Computed values

ZrRhSi in #62 by SCAN (remark: doubtful: it includes the strain energy of another functional's geometry) => formation energy per atom -1.21 eV atom⁻¹
NaNO2 in Imm2 by HSE06 => formation energy per atom -0.88 eV atom⁻¹; vs experiment: formation enthalpy -359 kJ/mol (orthorhombic, 298 K)
ScAg₂Si₂ in #139 by SevenNet-l3i5 (machine-learned potential) => formation energy per atom -0.23 eV atom⁻¹
InGaSe₂ in #31 by PBEsol => formation energy per atom -0.46 eV atom⁻¹
TiAlSi in #153 by PBEsol => formation energy per atom -0.40 eV atom⁻¹
Cd₆Te₃S₂Se in #8 by MS2 (remark: doubtful: it includes the strain energy of another functional's geometry) => formation energy per atom -0.48 eV atom⁻¹
FeIr₂Mg₃ in #123 by r²SCAN (remark: not the ground state) => formation energy per atom -0.13 eV atom⁻¹
Sn₃As₂S₆ in #147 by PBEsol => formation energy per atom -0.28 eV atom⁻¹
W₃Nb in #40 by HSE06 (remark: doubtful: it includes the strain energy of another functional's geometry) => formation energy per atom 0.10 eV atom⁻¹
CaSn₂Te₃ in #164 by BLYP => formation energy per atom -0.80 eV atom⁻¹
BaPdCuAl in #160 by r²SCAN => formation energy per atom -0.42 eV atom⁻¹
RbK3S2 in P-4m2 by r²SCAN => formation energy per atom -1.25 eV atom⁻¹
MoHfTaC₃ in #44 by MS-B86bl => formation energy per atom -0.48 eV atom⁻¹
LuSeF in #187 by rev-vdW-DF2 => formation energy per atom -2.81 eV atom⁻¹
MgZrGa₆ in #123 by N12 => formation energy per atom -0.37 eV atom⁻¹
Zn₃Ga₃Si₂TaO₁₄ in #150 by PBEsol => formation energy per atom -2.09 eV atom⁻¹
TiPSe in #71 by r²SCAN => formation energy per atom -1.06 eV atom⁻¹
La₂PtGe in #38 by PET-OMat-S (machine-learned potential) => formation energy per atom -1.00 eV atom⁻¹
SnMoSe₄ in #8 by rVV10 => formation energy per atom -0.23 eV atom⁻¹
Ti2CuIn in P4/mmm by HSE06 => formation energy per atom -0.19 eV atom⁻¹
In₃GaPAs₃ in #160 by PET-OMAD-S (machine-learned potential) => formation energy per atom -0.19 eV atom⁻¹
Ti₄S₅Te₃ in #156 by PET-OMat-S (machine-learned potential) (remark: doubtful: it includes the strain energy of another functional's geometry) => formation energy per atom -1.05 eV atom⁻¹
Hf₂CN in #141 by LAK => formation energy per atom -1.54 eV atom⁻¹
ZrMo₂VSi₄ in #25 by r²SCAN => formation energy per atom -0.24 eV atom⁻¹
Ca₃Ag in #221 by PBEsol => formation energy per atom -0.03 eV atom⁻¹
YGeNO2 in Imma by MACE-MPA-0+D3(BJ) (machine-learned potential) => formation energy per atom -1.99 eV atom⁻¹
HfHgTe₂ in #156 by PBEsol => formation energy per atom -0.54 eV atom⁻¹
HfZn in #129 by HSE06 => formation energy per atom -0.14 eV atom⁻¹
VFe₂ScN in #123 by r²SCAN => formation energy per atom -0.27 eV atom⁻¹
V₆RhPd in #200 by SevenNet-0 (machine-learned potential) => formation energy per atom -0.24 eV atom⁻¹
Al3PAsSb in P3m1 by PBEsol => formation energy per atom -0.32 eV atom⁻¹
SbCu in #194 by r²SCAN => formation energy per atom 0.04 eV atom⁻¹